Simulation summary

Crystal & Space group & Theory & Atomic volume [Å3/atom] \\
\hline
iron gallium boride Fe₂GaB₂ & Cmmm, no. 65 & r2SCAN & 9.1 \\
ordered ZrGe₀.₇₅Si₁.₂₅ & Amm2, no. 38 & r2SCAN & 17.3 \\
titanium silver carbide Ti₂AgC & P3̄m1, no. 164 & r2SCAN & 14.2 \\
zinc indium tin arsenide ZnIn₂SnAs₄ & I4̄2m, no. 121 & HSE06 & 27.0 \\
Zr₈Ga₃Ge₁₁BiTe & Amm2, no. 38 & r2SCAN & 19.1 \\
Ra₂VO₂N₂H & Pnma, no. 62 & r2SCAN+D4 & 16.5 \\
HfNbO3N & P21 & r2SCAN & 11.2 \\
MnCoPtAl intermetallic & P4/nmm, no. 129 & r2SCAN & 13.1 \\
CsHf₁₂RhZn₃Bi₄ & Amm2, no. 38 & r2SCAN+rVV10 & 24.2 \\
RbBa₂AgHg₂Se₂S₂F₂ & C2/m, no. 12 & r2SCAN & 25.2 \\
BYF & C2/m, no. 12 & r2SCAN & 14.0 \\
NaRu11O44(BrO3) & P1 & optB86b-vdW & 15.8 \\
CoVTe2 & P-3m1 & r2SCAN & 20.8 \\
Ca₄AgZn₃ intermetallic & Pmm2, no. 25 & r2SCAN & 26.4 \\
Sr2SnGeO6 & I4/m & r2SCAN & 12.1 \\
actinium cobalt silicide Ac₂CoSi & R3m, no. 160 & r2SCAN+rVV10 & 29.9 \\